DFT results

We ran r²SCAN on TaMo2CN2 in Cm and found that its density is 10.97 g/cm³, its mean distance to the nearest neighbour is 2.183 Å, its lattice constant a is 7.618 Å, its lattice constant b is 2.914 Å, its lattice constant c is 5.766 Å and its β of the conventional cell is 102.5 °. We ran HSE on CaMnF6 in R-3 (under uniaxial strain of -4.5% in the [0001] direction) and found that its density is 2.776 g/cm³, its mean distance to the nearest neighbour is 1.855 Å, its shortest distance from Ca to its first shell of neighbours is 2.259 Å, its longest distance from Ca to its first shell of neighbours is 2.259 Å and its mean transverse strain is 2.170 %. Experiment gives unstrained CaMnF6 (LiSbF6 type, R-3) a density of 3.07 g/cm³ (powder, X-ray density). When NbRu5 in Cmmm is calculated with r²SCAN, the density is 11.60 g/cm³, the mean distance to the nearest neighbour is 2.640 Å, the lattice constant a is 3.826 Å, the lattice constant b is 11.75 Å, the lattice constant c is 3.810 Å and the mean distance from the Ru site to its 12 nearest neighbours is 2.716 Å. When SrMgCu2Zn2 in P-3m1 is calculated with r²SCAN, the density is 5.282 g/cm³, the mean distance to the nearest neighbour is 2.694 Å, the lattice constant a is 4.326 Å, the lattice constant c is 7.172 Å and the mean distance from the Cu site to its 7 nearest neighbours is 2.631 Å. When Co4Mn3Fe in Im-3m is calculated with r²SCAN, the density is 8.265 g/cm³, the mean distance to the nearest neighbour is 2.460 Å, the lattice constant a is 5.681 Å, the mean distance from Fe to its 8 nearest neighbours is 2.460 Å and the mean distance from Mn to its 8 nearest neighbours is 2.460 Å. We ran r²SCAN on Cd2PbSSeTe in I4mm and found that its density is 7.157 g/cm³, its mean distance to the nearest neighbour is 2.856 Å, its lattice constant a is 4.195 Å, its lattice constant c is 17.68 Å and its mean distance from the Cd site to its 6 nearest neighbours is 2.947 Å. When LaTi3 in Cmmm is calculated with GGA-PBEsol, the density is 6.084 g/cm³, the mean distance to the nearest neighbour is 2.939 Å, the lattice constant a is 6.139 Å, the lattice constant b is 7.168 Å, the lattice constant c is 3.505 Å and the mean distance from the Ti site to its 12 nearest neighbours is 3.055 Å. When SrCuAgGeS3Se in P1 is calculated with GGA-PBEsol, the density is 4.964 g/cm³, the mean distance to the nearest neighbour is 2.385 Å, the lattice constant a is 6.046 Å, the lattice constant b is 6.067 Å, the lattice constant c is 6.072 Å and the mean distance from Ag to its 5 nearest neighbours is 2.728 Å. We ran r²SCAN on rock-salt tantalum(IV) carbide (under uniaxial strain of +1.5% in the [110] direction) and found that its density is 14.32 g/cm³, its mean distance to the nearest neighbour is 2.226 Å, its shortest distance from C to its first shell of neighbours is 2.226 Å, its longest distance from C to its first shell of neighbours is 2.242 Å and its mean transverse strain is -0.392 %. In experiments on unstrained TaC (NaCl type, Fm-3m), the density is 14.5 g/cm³ (X-ray density). We ran r²SCAN on Ti3Si4 in I4/mmm and found that its density is 4.156 g/cm³, its mean distance to the nearest neighbour is 2.651 Å, its lattice constant a is 3.273 Å, its lattice constant c is 19.09 Å and its mean distance from the Ti site to its first shell of neighbours is 2.822 Å. When SnCSi6 in Pmm2 is calculated with r²SCAN, the density is 3.351 g/cm³, the mean distance to the nearest neighbour is 2.193 Å, the lattice constant a is 3.701 Å, the lattice constant b is 7.580 Å, the lattice constant c is 5.286 Å and the mean distance from Sn to its 4 nearest neighbours is 2.518 Å. We ran GGA-PBEsol on Co4Pd5 in I4/mmm and found that its density is 10.93 g/cm³, its mean distance to the nearest neighbour is 2.541 Å, its lattice constant a is 8.045 Å, its lattice constant c is 3.604 Å and its mean distance from the Pd site to its 12 nearest neighbours is 2.650 Å.